DFT results

* Cs2TcBr2Cl4 (C2/m): r²SCAN+rVV10 largest spin moment within a sphere 2.06 μB
* Zn2NiTa2O8 (C2/c): HSE calculated band gap 4.8 eV
* Dy2O3 (Ia-3): HSE (remark: 4f levels left out) calculated least direct gap 5.51 eV; vs expt.: band gap 5.0 eV
* Ca5Al2P6 (Pbam): r²SCAN volume 22 Å³/atom
* Sc2Co4Ga3 (Cmce): r²SCAN mean Bader basin volume (Sc) 11.2 Å³, mean Bader basin volume (Co) 15.0 Å³, mean Bader basin volume (Ga) 15.7 Å³
* CaBi3O(PO4)3 (P21/m): r²SCAN hole mass (along b) 0.85 m_e, hole mass (along a) 9.6 m_e
* CuTeSe2 (Cm): r²SCAN+rVV10 states at the Fermi level per eV per atom of its element (Cu 3d) 0.21, states at the Fermi level per eV per atom of its element (Te 5s) 0.007, states at the Fermi level per eV per atom of its element (Te 5p) 0.25, states at the Fermi level per eV per atom of its element (Se 4p) 0.31
* Sr2CaAl (P4/mmm): r²SCAN width of hyperbolic range 0.00 eV, mean interband ε2 from 800 to 2500 nm 34
* Zr6ZnBi (Pm-3): r²SCAN mean Bader basin volume (Zr) 20.2 Å³, mean Bader basin volume (Zn) 23.7 Å³, mean Bader basin volume (Bi) 30.9 Å³
* Tb4Zn5Ge6 (Cmc21): r²SCAN volume 20 Å³/atom
* Fe4CoSiB2 (I4/mcm): r²SCAN states at the Fermi level per eV per atom of its element (Fe 3d) 0.95, states at the Fermi level per eV per atom of its element (Co 3d) 1.20, states at the Fermi level per eV per atom of its element (Si 3p) 0.16, states at the Fermi level per eV per atom of its element (B 2p) 0.21
* Na3Er3TeS8 (R-3m): HSE (remark: 4f levels left out) calculated least direct gap 2.66 eV, calculated band gap with spin-orbit coupling 2.37 eV, calculated least direct gap with spin-orbit coupling 2.60 eV
* C3H8MnN2O6 (Pna21): r²SCAN+U+rVV10 shifted to the HSE06 gap refractive index at 589 nm (along a) 1.56, refractive index at 589 nm (along b) 1.58, refractive index at 589 nm (along c) 1.55
* Sc3AlN (Pm-3m): r²SCAN interband ε2 (3 eV) 12, interband ε2 (5 eV) 5.8
* Pd5AuAl6 (Cmmm): r²SCAN states at the Fermi level per eV per atom of its element (Pd 4d) 0.17, states at the Fermi level per eV per atom of its element (Au 5d) 0.083, states at the Fermi level per eV per atom of its element (Al 3p) 0.27
* LiY3S4 (Pm-3m): r²SCAN field gradient Vzz (Li) 0.00 ×10²¹ V/m², field gradient Vzz (Y) 0.49 ×10²¹ V/m², field gradient's asymmetry (Y) 0.00